DFT results

CaCuMg6O8 (space group P4/mmm) / r2SCAN+U / net magnetization 0.00 Bohr magnetons per atom
Eu1 H6 Mg2 (space group #123) / DFT (r2SCAN) / net magnetization 0.78 Bohr magnetons per atom
Eu1 Ge1 Ni1 (space group #14) / DFT (r2SCAN) / net magnetization 2.31 Bohr magnetons per atom
Na3IrCl7 (space group Cm) / r2SCAN+rVV10 / net magnetization 0.09 Bohr magnetons per atom
Sc3MgFe (space group Pmma) / DFT (r2SCAN) / net magnetization 0.00 Bohr magnetons per atom
Mn1 P2 Sr1 Tc1 (space group #119) / DFT (r2SCAN) / net magnetization 0.57 Bohr magnetons per atom
Ag1 S4 Tl2 U1 (space group #10) / r2SCAN+rVV10 / net magnetization 0.12 Bohr magnetons per atom
Sc6 Y2 Zr1 (space group #189) / DFT (r2SCAN) / net magnetization 0.00 Bohr magnetons per atom